tetragonal BaO3Ti, As_O defect, substitutional site 1b, coordination number 2 with Ti ligands, mean bond length at the site 2.05 Å
functional: DD-RSH-CAM
remark: the perfect host is probably unstable at 0 K; this charge state isn't settled
r_min(As–O), charge state q = +7: 1.74 Å
distance of the As atom from the lattice site, charge +7: 1.69 Å

baddeleyite (O2Zr), nearest-neighbor Mg_Zr–Mg_Zr pair, lowest-energy configuration for each charge state
functional: DFT-HSE06
remark: not checked against measurements
variation in defect formation energy with Fermi level at the top of the valence band, charge state -2, isotropic volume change of -1.5%: -5 meV
variation in defect formation energy with Fermi level at the top of the valence band, charge state -2, isotropic volume change of +1.5%: 50 meV
strain-induced shift in formation energy under -2% in-plane biaxial strain on (001), q = -2, EF = E_VBM: 115 meV
strain-induced shift in formation energy under +2% in-plane biaxial strain on (001), q = -2, EF = E_VBM: -101 meV
change in defect formation energy at -1% strain under uniaxial stress along [100], charge state -2, Fermi level at the VBM: 83 meV
change in defect formation energy at +1% strain under uniaxial stress along [100], charge state -2, Fermi level at the VBM: -76 meV

vitreous Na2Si2O5, reaction Na-O + H2 → Na-H + H-O of one molecule with one Na-O bond, bond length 2.23 Å (representative site), attacked Na bonded to 5 O, leaving O bonded to 1 Si and 3 Na, angles to the bond 97°, 97° and 134°, prior to molecule arrival
functional: r2SCAN+rVV10
remark: a learned potential made the glass
net Bader charge of the sodium atom under attack: 0.88 e
q_Bader(leaving O): -1.62 e

In-Ga-Zn oxide (amorphous, 4:1:1 metal atomic ratio), Ga atom (bonded to 4 O at 1.80 to 1.96 Å), non-defective cell, melt-quench realization 6
functional: HSE06 on r2SCAN geometries
remark: such values missed their lab check; a learned potential made the glass
⁷¹Ga NMR quadrupolar coupling parameter C_Q: 28.4 MHz